[r2SCAN meta-GGA] tetragonal Ni₃Pd₅Ag (I4mm): shear elastic modulus = 58 GPa, tensile modulus = 156 GPa
[GGA-PBEsol] tetragonal La₂MnGa₁₀ (I4/mmm): shear elastic modulus = 31 GPa, tensile modulus = 82 GPa
[r2SCAN meta-GGA] tetragonal Ti₂V₃H (I4̄m2): shear elastic modulus = 40 GPa, tensile modulus = 107 GPa
[r2SCAN meta-GGA] monoclinic BeCN₂ (P2₁/c): shear elastic modulus = 115 GPa, tensile modulus = 288 GPa
[r2SCAN meta-GGA] orthorhombic RuOs₂O₆ (Pnnm): shear elastic modulus = 109 GPa, tensile modulus = 289 GPa
[r2SCAN meta-GGA] orthorhombic Ru₃Sn (Pmmn): shear elastic modulus = 87.4 GPa, tensile modulus = 234 GPa
[r2SCAN meta-GGA] orthorhombic Ni₂Th₇N₅ (Cmmm): shear elastic modulus = 68 GPa, tensile modulus = 176 GPa
[GGA-PBEsol] cubic Fe₄ZnSi₃ (Im3̄m): shear elastic modulus = 139 GPa, tensile modulus = 352 GPa
[r2SCAN meta-GGA] monoclinic Y₄MnCoSi₄ (P2₁/m): shear elastic modulus = 71 GPa, tensile modulus = 170 GPa
[GGA-PBEsol] hexagonal CoNi₃ (P6₃/mmc): shear elastic modulus = 90 GPa, tensile modulus = 239 GPa
[r2SCAN meta-GGA] Li2Co2Rh2Ga5 (R-3m): shear elastic modulus = 60 GPa, tensile modulus = 153 GPa
[r2SCAN meta-GGA] tetragonal GaRuO₄ (I4₁md): shear elastic modulus = 93 GPa, tensile modulus = 246 GPa